Formula & Case & Theory & Remark & Result \\
\hline
β-Si3N4(0001) with 6.0 OH and 6.0 NH per nm², carrying the product of O-H* + Mo(C6H6)2 → O-Mo(C6H6)(C6H6·H)* & H2 adsorbed, 1.50 nm² cell, gas at 10 Pa & transition-state theory on rev-vdW-DF2//r²SCAN+rVV10 & not checked against measurements; the slab has a lower form & log10 of the equilibrium fractional coverage by the intact molecule at 250 °C, ignoring reactions -7.7 \\
W(110) (clean surface) & reaction [C4H9S]* + MoO2(acac)2 → acac* + [C4H9S]MoO2(acac) (MoO2(acac)2 = bis(acetylacetonato)dioxomolybdenum) at a full inhibitor layer of butanethiol (bound by BuSH → C4H9S* + ½ H2; 6.1 per nm²), less one molecule per cell,, 1.48 nm² cell, gas at 10 Pa & transition-state theory on rev-vdW-DF2//r²SCAN+rVV10 & not checked against measurements; from a constrained structure, not a true saddle; its electronic state is in doubt; the final products' energy is unknown; the reference layer relaxed to a lower form; with estimated vibrations & lg(r_net / s⁻¹) per site, competing pathways excluded, T = 150 °C -44.4; lg(r_net / s⁻¹) per site, competing pathways excluded, T = 250 °C -37.1; lg(r_net / s⁻¹) per site, competing pathways excluded, T = 350 °C -32.1 \\
Ru(0001) (clean surface) & reaction [C2H5O]* + RuCp2 → C5H5* + [C2H5O]Ru(C5H5) (RuCp2 = bis(cyclopentadienyl)ruthenium) at a full inhibitor layer of ethanol (bound by EtOH → C2H5O* + ½ H2; 5.7 per nm²), 1.57 nm² cell, gas at 10 Pa & transition-state theory on r²SCAN+rVV10 & not checked against measurements; a lower path may exist; from a constrained structure, not a true saddle; with estimated vibrations & log10 of the first-order pre-exponential factor for reaction of the adsorbed species in s⁻¹ at 250 °C 12.1; log10 of the first-order rate constant for reaction of the adsorbed species, in s⁻¹, at 250 °C -20.3 \\
SiOCH model surface of methylated a-SiO₂ (2.8 Si-CH₃/nm², 1.4 OH/nm²) & (1,3-cyclohexadiene)(methylcyclopentadienyl)iridium adsorbed on a full inhibitor layer of (dimethylamino)trimethylsilane (bound by SiMe3(NMe2) + H* → SiC3H9* + C2H7N; 0.7 per nm²), 1.45 nm² cell & HSE06-D3(BJ)//r²SCAN+rVV10 & not checked against measurements; one patch of a glass that a learned potential made; the slab may have a lower form & molecular E_ads, negative for exothermic adsorption -0.79 eV \\
Mo(110) with a (2×1) overlayer of 0.5 ML O in threefold hollow sites & reaction Hf(NMe2)4 → HfC6H18N3* + C2H6N* (Hf(NMe2)4 = tetrakis(dimethylamido)hafnium) at a full inhibitor layer of aniline (bound by aniline → C6H6N* + ½ H2; 3.9 per nm²), 1.82 nm² cell, gas at 10 Pa & transition-state theory on r²SCAN+rVV10 & not checked against measurements; from a constrained structure, not a true saddle; the final products' energy is unknown; the inhibitors move aside, over an unknown barrier; with estimated vibrations & lg(r_net / s⁻¹) per site, competing pathways excluded, T = 150 °C -49.3; lg(r_net / s⁻¹) per site, competing pathways excluded, T = 250 °C -41.3; lg(r_net / s⁻¹) per site, competing pathways excluded, T = 350 °C -35.8 \\
aminated monoclinic HfO₂(001) surface with 3.8 NH₂ and 3.8 OH groups per nm² (all in bridging sites) & reaction O-H* + HfCl4 → O-HfCl3* + HCl at a full inhibitor layer of butanethiol (bound by BuSH + NH2* → C4H9S* + NH3; 3.8 per nm²), less one molecule per cell,, 1.06 nm² cell & ωB97M-V//r²SCAN+rVV10 & not checked against measurements; the slab has a lower form & net reaction energy with reactants and products at infinite separation -0.32 eV \\
clean TiN(100) surface & reaction Co(CO)3(NO) → Co(CO)3* + NO* at a full inhibitor layer of aniline (bound by aniline → C6H6N* + ½ H2; 4.5 per nm²), 1.78 nm² cell & optB88-vdW//r²SCAN+rVV10 & not checked against measurements & reaction energy from the separated reactants to the adsorbed products 1.66 eV \\
Si(100)-2×1 fully covered by H–Si–Si–OH dimers with the same orientation along the row & reaction O-H* + HfCp(NMe2)3 → O-Hf(C5H5)(NMe2)2* + HNMe2 (HfCp(NMe2)3 = (cyclopentadienyl)tris(dimethylamido)hafnium), 1.18 nm² cell & HSE06-D3(BJ)//r²SCAN+rVV10 & not checked against measurements & reaction energy from the separated reactants to the adsorbed products -1.86 eV; net reaction energy with reactants and products at infinite separation -1.43 eV; annealed-surface reaction energy, separated reactants to separated products -1.70 eV; by-product desorption energy 0.43 eV \\
Cu(111) (clean surface) & bis(cyclopentadienyl)dimethylhafnium adsorbed on a full inhibitor layer of 3-hexyne (bound by hexyne → C6H9* + ½ H2; 2.7 per nm²), 1.48 nm² cell, gas at 10 Pa & transition-state theory on rev-vdW-DF2//r²SCAN+rVV10 & not checked against measurements; with estimated vibrations & log10 of the equilibrium fractional coverage by the intact molecule at 250 °C, ignoring reactions -9.9 \\
clean TiC(100) surface & bis(cyclopentadienyl)ruthenium adsorbed, 1.21 nm² cell & r²SCAN+rVV10 & - & adsorption-induced dipole moment per cell, positive if its positive end points away from the surface 0.31 e Å; Δφ on adsorption -0.46 eV; zero-point energy correction to the adsorption energy 0.01 eV; harmonic ΔS of adsorption at 250 °C and 1 bar -153 J/(mol K) \\
amorphous TiO2 with 4.1 OH per nm², carrying the product of O-H* + Ru(chd)(CO)3 → O-Ru(CO)3(chd·H)* & H2 adsorbed, 1.46 nm² cell, gas at 10 Pa & transition-state theory on rev-vdW-DF2//r²SCAN+rVV10 & not checked against measurements; one patch of a glass that a learned potential made & log10 of the equilibrium fractional coverage by the intact molecule at 250 °C, ignoring reactions -8.7 \\
amorphous Al₂O₃ surface bearing 7.2 OH groups per nm² & reaction O-H* + MoO2Cl2 → O-MoO2Cl* + HCl at a full inhibitor layer of pinacolborane (bound by HBpin + H* → BC6H12O2* + H2; 2.7 per nm²), 1.11 nm² cell & HSE06-D3(BJ)//r²SCAN+rVV10 & not checked against measurements; one patch of a glass that a learned potential made; the slab has a lower form & reaction energy from the separated reactants to the adsorbed products -0.04 eV; net reaction energy with reactants and products at infinite separation 0.00 eV \\
amorphous WO₃ slab with a surface OH density of 4.1 per nm², modeling the native oxide on tungsten & reaction O-H* + HfCl4 → O-HfCl3* + HCl at a full inhibitor layer of trimethoxy(propyl)silane (bound by Si(nPr)(OMe)3 + H* → SiC5H13O2* + CH4O; 2.0 per nm²), 1.46 nm² cell & ωB97M-V//r²SCAN+rVV10 & not checked against measurements; a higher saddle may lie on the way; an unconfirmed saddle; one patch of a glass that a learned potential made & transition-state level, with the zero of energy at the separated reactants -0.06 eV; activation energy from the adsorbed state 1.04 eV; ΔETS = ETS(with inhibitor) − ETS(without inhibitor), best site on each surface 0.65 eV \\
clean (010) surface of orthorhombic NiSi (Pnma, b < a and b < c) & MoCl5 adsorbed on a full inhibitor layer of (dimethylamino)trimethylsilane (bound by SiMe3(NMe2) → SiC5H14N* + ½ H2; 0.9 per nm²), 1.13 nm² cell & r²SCAN+rVV10 & not checked against measurements; includes a rearrangement of the surface; the slab has a lower form & molecular E_ads, negative for exothermic adsorption -4.07 eV \\